Calculated properties

## NiRh₇Pd₂ (space group C2, no. 5)
r2SCAN meta-GGA results
formation energy: 0.06 eV per atom

## Ga₆Sn (space group P4/nbm, no. 125)
HSE06 hybrid DFT results
remark: doubtful: it includes the strain energy of another functional's geometry
formation energy: 0.08 eV per atom

## Co₂Ag₃Cu₃ (space group R3̄m, no. 166)
r2SCAN meta-GGA results
formation energy: 0.25 eV per atom

## ScZrFeSi₂ (space group C2/m, no. 12)
MACE-MPA-0 (machine-learned potential) results
formation energy: -0.82 eV per atom

## HfNb₂Si₂ (space group P4/mbm, no. 127)
DFT (PBEsol) results
formation energy: -0.81 eV per atom

## Ru₂Co₄Cu (space group P3m1, no. 156)
PET-OMat-S (machine-learned potential) results
formation energy: 0.13 eV per atom

## Sc3P2 (space group Pnma)
r2SCAN meta-GGA results
formation energy: -1.45 eV per atom

## Cd8SeTe7 (space group R3m)
HSE06 hybrid DFT results
formation energy: -0.61 eV per atom

## Hf₂ZrTiSe₈ (space group P2, no. 3)
rev-vdW-DF2 results
formation energy: -1.29 eV per atom

## K₈Na₃Tl₁₃ (space group R3̄m, no. 166)
PET-OMat-S (machine-learned potential) results
formation energy: -0.16 eV per atom

## Cs3RbAg2PAs (space group Pm)
HSE06 hybrid DFT results
formation energy: -0.37 eV per atom

## Ta₅Nb (space group R3̄m, no. 166)
DFT (PBEsol) results
formation energy: 0.13 eV per atom

## RaTe (space group Fm3̄m, no. 225)
HSE06 hybrid DFT results
formation energy: -1.91 eV per atom

## Sc₄RhPd₂Ag (space group R3̄m, no. 166)
r2SCAN meta-GGA results
formation energy: -0.80 eV per atom

## ordered Ba₀.₇₅Ca₀.₂₅O (space group Pm3̄m, no. 221)
DFT-LDA results
formation energy: -2.78 eV per atom

## Y₄Sc₂O₉ (space group P2₁/c, no. 14)
r2SCAN meta-GGA results
formation energy: -3.75 eV per atom

## ScNi5 (space group P6/mmm)
MACE-MPA-0 (machine-learned potential) results
formation energy: -0.28 eV per atom

## La₆RhSn₂ (space group P6̄2m, no. 189)
BLYP results
remark: doubtful: it includes the strain energy of another functional's geometry
formation energy: -0.54 eV per atom

## Cs₂PbGe₂Te₄ (space group C2/m, no. 12)
SevenNet-l3i5 (machine-learned potential) results
formation energy: -0.54 eV per atom

## FePtCu₂ (space group I4̄m2, no. 119)
r²SCAN+rVV10 results
remark: doubtful: it includes the strain energy of another functional's geometry
formation energy: -0.12 eV per atom

## TaSiGe (space group P3112)
r2SCAN meta-GGA results
formation energy: -0.30 eV per atom

## ordered Ge₀.₈Si₀.₂ (space group I4₁/amd, no. 141)
r²SCAN+rVV10+SOC results
remark: doubtful: it includes the strain energy of another functional's geometry
formation energy: 0.01 eV per atom

## CuAgHgSnS₂Se₂ (space group P1, no. 1)
PET-OMAD-S (machine-learned potential) results
formation energy: -0.25 eV per atom

## Ni2Fe2Co2Pd (space group Pm)
DFT (PBEsol) results
formation energy: 0.07 eV per atom

## SrBi₂HfS₅O (space group P1, no. 1)
r2SCAN meta-GGA results
formation energy: -1.43 eV per atom

## Hf2Zr3N5 (space group I4/mmm)
r2SCAN meta-GGA results
formation energy: -1.92 eV per atom

## K₂TlInAu₄I₈ (space group P222, no. 16)
HSE06 hybrid DFT results
formation energy: -0.70 eV per atom

## Fe₇InC₂ (space group Fm3̄m, no. 225)
DFT (PBEsol) results
formation energy: 0.05 eV per atom

## GeSSe (space group P2₁/c, no. 14)
DFT-LDA results
remark: doubtful: it includes the strain energy of another functional's geometry
formation energy: -0.26 eV per atom

## ScNbCo2Sb2 (space group Pmn21)
r2SCAN meta-GGA results
formation energy: -0.64 eV per atom

## La₂Ni₄AsPN₂ (space group Amm2, no. 38)
BEEF-vdW results
remark: doubtful: it includes the strain energy of another functional's geometry
formation energy: -0.78 eV per atom

## Rh₃Al₄ (space group R3̄m, no. 166)
HSE06 hybrid DFT results
remark: doubtful: it includes the strain energy of another functional's geometry
formation energy: -1.13 eV per atom